Q: What does GGA-PBE give for Ge2ZrTiO8 (P2) (+1.5% biaxial strain in the (001) plane)?
A: The energy relative to the unstrained cell is 3.505 meV/atom and the mean in-plane stress, positive in tension is 3.194 GPa.

Q: What does MACE-MPA-0 (machine-learned potential) give for FeNi₃ (I4/mmm) (+0.75% uniaxial strain parallel to [110])?
A: The energy relative to the unstrained cell is 0.519 meV/atom and the uniaxial stress, positive in tension is 1.956 GPa.

Q: What does r²SCAN give for orthorhombic tridymite (SiO₂) (C222₁) (ε = +1.6% along [100], all other strain components zero)?
A: The energy relative to the unstrained cell is 0.791 meV/atom and the uniaxial stress, positive in tension is 1.077 GPa.

Task: estimate the rigid-ion Morse (force field) result for ordered Mg₀.₈Zn₀.₂O (R3̄m) (ε = -1.5% along [0001], all other strain components zero).
Answer: energy relative to the unstrained cell 2.111 meV/atom and uniaxial stress, positive in tension -4.839 GPa

Task: estimate the optB88-vdW result for ordered MgS₀.₂₅Te₀.₇₅ (P4̄m2) (under biaxial strain of +1.5% in the (001) plane).
Answer: energy relative to the unstrained cell 1.609 meV/atom and mean in-plane stress, positive in tension 0.539 GPa

Task: estimate the GGA-PBEsol result for GaInO₃ (R32) (under biaxial strain of +1% in the (0001) plane).
Answer: energy relative to the unstrained cell 2.402 meV/atom and mean in-plane stress, positive in tension 3.659 GPa

Q: What does SevenNet-l3i5+D3(BJ) (machine-learned potential) give for TaNbO5 (C2/m) (-3.6% uniaxial strain along [010])?
A: The energy relative to the unstrained cell is 17.65 meV/atom and the uniaxial stress, positive in tension is -8.527 GPa.

Q: What does PET-OMAD-S (machine-learned potential) give for a freestanding sheet of NbSSe (under an in-plane biaxial strain of +0.75%)?
A: The energy relative to the unstrained cell is 1.196 meV/atom and the mean in-plane stress, positive in tension is 0.774 N/m.

Task: estimate the Stillinger-Weber (force field) result for a freestanding sheet of ordered W₀.₅Mo₀.₅Se₂ (ε_xx = +2.4%, other strain components zero, x ∥ shortest lattice vector).
Answer: energy relative to the unstrained cell 6.477 meV/atom and uniaxial stress, positive in tension 2.719 N/m

Q: What does MACE-MPA-0 (machine-learned potential) give for ordered NiSn₀.₇₅Si₀.₂₅ (Pm) (under biaxial strain of +1.5% in the (010) plane)?
A: The energy relative to the unstrained cell is 0.943 meV/atom and the mean in-plane stress, positive in tension is 0.583 GPa.

Q: What does MACE-MPA-0 (machine-learned potential) give for Ni₃CoSi₈ (C2/m) (shear strain of +2.4% between the [010] and [100] directions)?
A: The energy relative to the unstrained cell is 1.137 meV/atom and the shear stress is 1.140 GPa.

Task: estimate the PET-MAD-S 1.6 (machine-learned potential) result for zinc blende ZnS (F4̄3m) (+2% uniaxial strain parallel to [111]).
Answer: energy relative to the unstrained cell 2.800 meV/atom and uniaxial stress, positive in tension 2.318 GPa

Task: estimate the PBE+D4 result for ordered InP₀.₈As₀.₂ (I4̄m2) (under biaxial strain of +1.5% in the (001) plane).
Answer: energy relative to the unstrained cell 2.938 meV/atom and mean in-plane stress, positive in tension 1.169 GPa

Task: estimate the GGA-PBE result for erniggliite (Tl₂As₂SnS₆) (under biaxial strain of -2.4% in the (0001) plane).
Answer: energy relative to the unstrained cell 8.634 meV/atom and mean in-plane stress, positive in tension -2.026 GPa

Q: What does GGA-PBE give for V₂HfC₂Si (P3m1) (-3.6% (0001) biaxial strain, out-of-plane dimension fixed) (remark: doubtful)?
A: The energy relative to the unstrained cell is 46.12 meV/atom.

Q: What does EAM (force field) give for Ni₃PtCo₃Fe (Pmm2) (-2.4% uniaxial strain parallel to [010])?
A: The energy relative to the unstrained cell is 5.322 meV/atom and the uniaxial stress, positive in tension is -6.253 GPa.

Task: estimate the SevenNet-0 (machine-learned potential) result for ordered Si₀.₅Ge₀.₅ (Cm) (-0.8% uniaxial strain parallel to [010]).
Answer: energy relative to the unstrained cell 0.389 meV/atom and uniaxial stress, positive in tension -0.703 GPa

Task: estimate the GGA-PBEsol result for Sn₃SeTe₂ (C2/m) (-1.6% uniaxial strain parallel to [010]).
Answer: energy relative to the unstrained cell 1.286 meV/atom and uniaxial stress, positive in tension -0.877 GPa

Task: estimate the GGA-PBEsol result for ordered Zn₂Ge₀.₅Si₀.₅O₄ (I4̄) (shear strain of +1.2% between the [001] and [100] directions).
Answer: energy relative to the unstrained cell 0.321 meV/atom and shear stress 0.730 GPa

Q: What does MACE-MPA-0 (machine-learned potential) give for KSbO3 (R-3) (+4.5% shear strain between [0001] and [11-20])?
A: The energy relative to the unstrained cell is 2.304 meV/atom and the shear stress is 1.035 GPa.

Q: What does PET-MAD-S 1.6 (machine-learned potential) give for a sheet of TaMoTe4 (+1% biaxial strain in its plane)?
A: The energy relative to the unstrained cell is 2.053 meV/atom and the mean in-plane stress, positive in tension is 0.855 N/m.

Q: What does rSCAN give for Li6AsO5Cl (F-43m) (+2.25% biaxial strain in the (001) plane)?
A: The energy relative to the unstrained cell is 3.554 meV/atom and the mean in-plane stress, positive in tension is 2.200 GPa.

Task: estimate the PET-OMAD-S+D3(BJ) (machine-learned potential) result for Mg2Cd2SeTe3 (Cm) (-0.8% uniaxial strain along [001]).
Answer: energy relative to the unstrained cell 0.193 meV/atom and uniaxial stress, positive in tension -0.251 GPa

Q: What does GFN1-xTB (tight binding) give for NiCo₂RuSi₈ (C2/m) (under biaxial strain of +2% in the (100) plane)?
A: The energy relative to the unstrained cell is 5.957 meV/atom and the mean in-plane stress, positive in tension is 3.130 GPa.

Task: estimate the r2SCAN+D3(BJ) result for SiBr₃ (C2/m) (shear strain of +3.38% between the [100] and [010] directions).
Answer: energy relative to the unstrained cell 0.730 meV/atom and shear stress 0.205 GPa

Task: estimate the PET-MAD-S 1.6 (machine-learned potential) result for Sn₄Na₉ (Cmcm) (under biaxial strain of +1% in the (001) plane).
Answer: energy relative to the unstrained cell 0.952 meV/atom and mean in-plane stress, positive in tension 0.534 GPa

Q: What does PET-MAD-S 1.6 (machine-learned potential) give for h-TiBaO₃ (ε = +2% along [11̄00], all other strain components zero)?
A: The energy relative to the unstrained cell is 4.269 meV/atom and the uniaxial stress, positive in tension is 5.073 GPa.

Q: What does SevenNet-l3i5 (machine-learned potential) give for CeHf3Si4 (Pm) (-0.5% uniaxial strain along [100])?
A: The energy relative to the unstrained cell is 0.261 meV/atom and the uniaxial stress, positive in tension is -0.905 GPa.

Q: What does PET-MAD-S 1.6+D3(BJ) (machine-learned potential) give for ordered ZnS₀.₈₇₅Se₀.₁₂₅ (Pm) (-1.5% uniaxial strain parallel to [010])?
A: The energy relative to the unstrained cell is 1.394 meV/atom and the uniaxial stress, positive in tension is -1.458 GPa.

Task: estimate the r²SCAN result for TaScO₄ (Pc) (under biaxial strain of +2% in the (010) plane).
Answer: energy relative to the unstrained cell 4.888 meV/atom and mean in-plane stress, positive in tension 4.034 GPa

Q: What does MACE-MPA-0 (machine-learned potential) give for ordered Hf₀.₇₅Ti₀.₂₅O₂ (P2/m) (+1% (100) biaxial strain, out-of-plane dimension fixed)?
A: The energy relative to the unstrained cell is 3.680 meV/atom and the mean in-plane stress, positive in tension is 4.736 GPa.

Task: estimate the GGA-PBEsol result for TaNO (C2/m) (+1% biaxial strain in the (001) plane).
Answer: energy relative to the unstrained cell 3.907 meV/atom and mean in-plane stress, positive in tension 4.782 GPa